Computed values

| compound | space group | system | functional | remark | result |
|---|---|---|---|---|---|
| Ru<sub>2</sub>Si | Pnma | ideal stoichiometry | RPBE + transition-state theory with r²SCAN vibrations | the same calculation in r2SCAN missed its lab check on diffusion in compounds; a lower path may exist | E<sub>a</sub> of the formula-unit net-transport diffusivity (not tracer) at 300 °C, ∥ b 3.37 eV; lg(D<sub>∥b</sub>/(cm²/s)) for net, non-tracer transport of complete formula units, T = 100 °C -46.1; lg(D<sub>∥b</sub>/(cm²/s)) for net, non-tracer transport of complete formula units, T = 300 °C -30.3; lg(D<sub>∥b</sub>/(cm²/s)) for net, non-tracer transport of complete formula units, T = 400 °C -25.9 |
| surface reaction CoCl<sub>2</sub>* + H* ⟶ CoCl* + HCl* on the Co/Si-terminated CoSi(100) slab | - | - | r²SCAN+rVV10//rev-vdW-DF2 | the same calculation in rev-vdW-DF2 missed its lab check; the energy of spin polarization is rev-vdW-DF2's; the slab's lower magnetic state isn't used | E<sub>TS</sub> − E<sub>IS</sub>, with the reactants adsorbed separately as the initial state 1.75 eV |
| Pd<sub>3</sub>TlH | Pm-3m | r2SCAN-optimized geometry | LAK + Boltzmann transport with a constant mean free path | the same calculation in r2SCAN missed its lab check; the mean Hall coefficient's sign depends on the scattering that is assumed | initial slope dρ_H/dB of the ordinary Hall resistivity at 295 K (negative if electron-like) -1.20 ×10⁻¹⁰ m³/C |
| (001) silicon with a Si<sub>2</sub>N<sub>2</sub>O overlayer | - | Si dangling bond (backed by three Si, a centre of the Pb family) near the interface, 0.8 Å into the Si from interface 1, total charge 0, reaction: Si-H → bare Si + H in a nearby bond | r2SCAN | one path at one site in one model; the same calculation in HSE06 missed its lab check | ΔE<sub>rxn</sub> 1.75 eV |
| clean Cu<sub>2</sub>O(111) surface | - | ordered monolayer of the phosphonic acid C12H24F3O3P (R-PO(OH)2 → RPO3H* + H*, R = 12,12,12-trifluorododecyl, H* on a surface anion), areal density 2.15 nm⁻², 2-molecule supercell | BEEF-vdW on rev-vdW-DF2 geometries | not checked against measurements; a non-stoichiometric surface may be more stable; a proton has passed between the heads, so the equation gives their average form; includes a rearrangement of the surface | energy of reaction per attached molecule starting from the unfunctionalised substrate and the gas (negative if downhill) -2.64 eV |
| single Hf atom adsorbed on monolayer MoS<sub>2</sub> | - | - | r²SCAN+rVV10 | the adatom is metastable, as it's lower once it enters or rearranges the surface | shortest distance to an S atom at the most stable adsorption site 2.27 Å; adatom height at the lowest-energy site, relative to the outermost atom of the clean surface 1.19 Å; net atomic charge from Bader analysis at the most stable site 1.68 e; absolute Hirshfeld spin moment of the adatom at its most stable site 0.00 μ_B |
| InGaZnO<sub>4</sub> | P2/m | (V<sub>Zn</sub>–H<sub>i</sub>) defect complex, Ga and Zn ordered in rows, charge 0, spin 1/2, about C1 symmetry, nucleus: Zn with 4 O at 1.97 to 2.00 Å, 2.0 Å from the atom with the most spin | r²SCAN on HSE06 geometries | this charge is never the stable one | ⁶⁷Zn electric quadrupole coupling e²qQ/h 9.71 MHz; ∫(ρ↑ − ρ↓) dV over the atom's Voronoi cell 0.006 electrons |
| RhP3 | Im-3 | - | rev-vdW-DF2 | - | nearest-neighbour P-P distance 2.256 Å; closest P-Rh contact 2.354 Å |
| supported Ni_5 cluster on bare TiN(100) | - | lowest-lying isomer found, unreacted with the support | r²SCAN+rVV10 | this method missed its lab check | cluster binding energy per atom vs. separated adatoms on the surface (positive = bound) 1.03 eV; energy to remove one atom from the cluster as an isolated adatom 1.56 eV; formation energy per atom with respect to bulk metal 1.16 eV; E<sub>bind</sub> per atom, free-atom reference (positive = stable) 3.69 eV; E<sub>frag</sub> (3 + 2 atoms, fragments adsorbed) 1.87 eV |
| gas-phase dissociative ionization e⁻ + SiH(NEt2) → Si(NEt2) + H⁺ + 2 e⁻ | - | - | r²SCAN-D4//ωB97X-D3(BJ) | not checked against measurements | thermochemical threshold at 0 K 16.67 eV |
| intermediate minimum on the potential energy surface for the gas-phase ligand exchange TiCl<sub>4</sub> + AlH(CH<sub>3</sub>)<sub>2</sub> → TiHCl<sub>3</sub> + Al(CH<sub>3</sub>)<sub>2</sub>Cl | - | total spin 0, having both the existing and the new bonds | r²SCAN-D4//ωB97X-D3(BJ) | not checked against measurements | ΔH(298 K) relative to separated reactants -83.3 kJ mol⁻¹ |
| OH-terminated amorphous HfO<sub>2</sub> (6.7 OH nm⁻²) | - | reaction Hf(NMe2)4 → HfC8H24N4(H)* (in which the surface's O-H bond parts, with what it took from the surface in brackets; Hf(NMe2)4 = tetrakis(dimethylamido)hafnium) at a full inhibitor layer of aniline (bound by aniline + OH* → C6H6N* + H2O; 4.2 per nm²), less one molecule per cell,, 1.19 nm² surface unit cell | r²SCAN+rVV10 | not checked against measurements; from a constrained structure, not a true saddle; one patch of a glass that a learned potential made | saddle-point energy relative to the isolated reactants -0.92 eV; activation barrier from the adsorbed state 0.01 eV; increase in TS energy caused by the inhibitor, relative to the uninhibited surface, each at its best site 1.53 eV |
| the aqueous cleavage of the Ga-O bond of GaF2(H2O)-OGa(OH)2(H2O) (a cluster model of Ga2O3) by H2O2 (keeping its O-O bond) | - | 3 further explicit waters, etchant at 1 mol/L, an alternative to the lowest path found, a path on which the metal first binds the new group | r²SCAN-D4/SMD//B3LYP-D4 | this method missed its lab check; the metal has fewer neighbors than in many solids, so may react far more easily than its film; the metal may hold too few waters; ωB97M-V's barriers on metals are below measured ones; forms with a further bridge, which can be much lower, were left out | largest free energy barrier at 25 °C measured from the reactants or any preceding minimum 41.2 kJ mol⁻¹ |
| OH adsorbed on amorphous Si3N4 with 4.3 NH2 and 4.3 NH per nm² | - | coverage 0.86 per nm², intact | r²SCAN+rVV10 | one small patch, and a learned potential made the glass; the surface is metastable, as it has a lower form; a bond of the surface opens | net QTAIM charge of the adsorbate -0.86 e; vacuum level shift upon adsorption 0.08 eV; adsorbate spin magnetic moment from Hirshfeld partitioning (absolute value) 0.00 μ_B |
| B1-phase Al<sub>0.75</sub>Sc<sub>0.25</sub>N with Zn occupying 8.33% and Si occupying 8.33% of cation sites | - | 0 GPa, Al<sub>28</sub>Sc<sub>12</sub>Si<sub>4</sub>Zn<sub>4</sub>N<sub>48</sub> quasirandom supercell, single configuration | r2SCAN | not checked against measurements | unit-cell dimension a 4.186 Å |
| metal-insulator-metal stack (amorphous Al<sub>2</sub>O<sub>3</sub>, Mo(110) electrodes, O excess of 6.2 atoms/nm²) | - | O atom (bonded to 4 Al at 1.82 to 2.14 Å; 4.4 Å into the amorphous Al2O3 from the electrode's outer plane) in a stack | r2SCAN | one small model of the interface; the stack has a lower, rebuilt form | q<sub>Bader</sub>(O) in the ground state -1.75 e; electron gain on the core-hole atom in bands within about 1 eV of the Fermi level 0.00 |
| the gas-phase dissociative ionization e⁻ + GeF2Br2 → GeF2Br⁺ + Br + 2 e⁻ | - | - | B2GP-PLYP-D3(BJ)//ωB97X-D3(BJ) | not checked against measurements | thermochemical threshold at 0 K 12.42 eV |
| TiCl<sub>2</sub>···HCl product complex formed by gas-phase abstraction from TiCl<sub>3</sub> by atomic hydrogen | - | triplet spin state | PW6B95-D3(BJ)//ωB97X-D3(BJ) | not checked against measurements | ΔH(298 K) relative to separated reactants -45.4 kJ mol⁻¹ |
| amorphous In-Ga-Zn oxide (In:Ga:Zn = 3:1:2) | - | O atom (bonded to 3 In and 1 Zn at 1.98 to 2.28 Å), defect-free, quenched sample 6 | r2SCAN | such values missed their lab check; a learned potential made the glass | ¹⁷O QCC (C_Q) 2.34 MHz; quadrupolar asymmetry parameter η<sub>Q</sub> 0.27 |
| rutile SnO<sub>2</sub> | - | C<sub>i</sub>, at the global minimum of its migration energy profile | PBEsol | a rival form or path lies close; not checked against measurements | relaxation volume in charge state +4 with the Fermi level at the valence band maximum 8.4 Å^3; relaxation volume in charge state +4 with the Fermi level at the conduction band minimum 42.7 Å^3 |
| gas-phase reaction GaH2(NH2) → GaH2 + NH2 | - | - | a collision-limit estimate on ωB97M-V//PBE0-D3(BJ) | not checked against measurements | log10(k∞,max/s⁻¹) at 200 °C -25.1; log10(k∞,max/s⁻¹) at 300 °C -17.6; log10(k∞,max/s⁻¹) at 400 °C -12.3 |
| perovskite-phase SrTiO<sub>3</sub> with Hf occupying 1 of the Ti sites in 4 formula units | - | epitaxial (001) film, 0% in-plane biaxial strain, P1 symmetry, axes a<sub>pc</sub> ≤ b<sub>pc</sub> | PBEsol | not checked against measurements; for one orientation of the dopants; omits the quantum motion that keeps real SrTiO3 non-polar; includes local shifts around the defects | avg. Ti polar shift ∥ a 0.060 Å; average polar shift of Ti in the b direction 0.058 Å; c component of the average Ti polar displacement 0.085 Å |
| CH<sub>4</sub>(a) → CH<sub>3</sub>(a) + H(a) on the Rh(111) facet | - | - | rev-vdW-DF2 | not checked against measurements | ΔE<sub>rxn</sub> (species adsorbed separately) -0.05 eV |
| TiN(001)/a-HfO<sub>2</sub>/TiN(001) stack with 5.2 extra O atoms per nm² | - | added Al atom (bonded to 5 O at 1.76 to 1.92 Å; 3.1 Å into the amorphous HfO2 from the electrode's outer plane) at Al on Hf's site (3.1 Å into the amorphous HfO2 from the electrode's outer plane) in a stack | r2SCAN | one small model of the interface; the stack has a lower, rebuilt form; includes a wider rearrangement of the stack | q<sub>Bader</sub>(Al) in the ground state 2.60 e; electron gain on the core-hole atom in bands within about 1 eV of the Fermi level 0.00 |
| Al<sub>3</sub>O<sub>3</sub>N glass | - | reaction Al-O + H2O → Al-OH + H-O of one molecule with one Al-O bond, at one 1.77 Å bond picked for a low product, with the attacked Al bonded to 3 O and 1 N, and the leaving O to 3 Al at angles of 92° and 134° to the bond, in the product | r²SCAN+rVV10 | a learned potential made the glass; other bonds change too; the molecule splits at another bond first | Bader charge on Al at the site of attack 2.46 e; AIM charge on the departing oxygen atom -1.53 e; Bader charge of the molecule-derived O -1.53 e; net Bader charge on the transferring H 0.64 e |
| the aqueous equilibrium [Ge(OH)6]²⁻ + C3H4O4 ⇌ [Ge(C3H2O4)(OH)4]²⁻ + 2 H2O | - | ligand, in any protonation state: malonate | ωB97M-V/C-PCM//B3LYP-D4 with no outer waters | not checked against measurements, and ωB97M-V/SMD's mean absolute error on binding constants is 8.1 log units | logarithm of the equilibrium constant (log_10 K) at 25 °C 25.3 |
| O-covered Al(110) at a coverage of 1.1 O atoms/nm², starting from the clean surface | - | surface unit cell of 0.90 nm² | r²SCAN+rVV10 | from a provisional projection | arithmetic mean of the O-Al ICOHP over added O atoms bonded to 3 Al -4.92 eV; ICOBI_avg (O–Al) for added O with 3 O–Al bonds 0.49 |
| Ge | Fd-3m | interstitial He at the intrinsic stacking fault on (111), charge 0, relative to its lowest site in the bulk | PBEsol on rescaled r²SCAN geometries (VASP) | not checked against measurements | E<sub>site</sub> at d = 1.7 Å from the fault center (next to 6 Ge) -0.239 eV |
| CF<sub>2</sub>CO(a) → CFCO(a) + F(a) on the Ru(0001) facet | - | - | RPBE//rev-vdW-DF2 | - | E<sub>a</sub> from the adsorbed reactant 0.41 eV; energy of the activated complex relative to the reactant in the gas phase -1.77 eV |
| wurtzite GaN | P63mc | B on Ga's site next to interstitial N, charge 0, spin 1/2, about Cs symmetry, nucleus: Ga with 4 N at 1.91 to 1.95 Å, 3.64 Å from the atom with the most spin, mean of 2 alike | PBEsol on HSE06 geometries | - | C<sub>Q</sub>(⁶⁹Ga) -10.2 MHz; ∫(ρ↑ − ρ↓) dV over the atom's Voronoi cell 0.002 electrons |
| gas-phase dissociative ionization e⁻ + ZrCpBr → ZrBr⁺ + Cp + 2 e⁻ | - | - | ωB97M-V//ωB97X-D3(BJ) | not checked against measurements | thermochemical threshold at 0 K 11.50 eV |
| Pca2_1 Hf<sub>0.5</sub>Zr<sub>0.5</sub>O<sub>2</sub>(111) ferroelectric capacitor with Rh(111) electrodes under short-circuit boundary conditions | - | 6 cation planes thick, ordered alloy, fcc Rh strained to fit the film, abrupt single-domain model, polarization counted from cubic fluorite, polarized from bottom to top, with one O vacancy just under cation plane 3 from the bottom (by its place in the cubic fluorite), on a site that is fourfold in the bulk, one per 45 Å², neutral cell | r²SCAN+rVV10 | not checked against measurements | d(vacancy–nearest Zr) after relaxation 2.25 Å; d(vacancy–nearest O) after relaxation 2.40 Å; d(vacancy–nearest Hf) after relaxation 2.14 Å |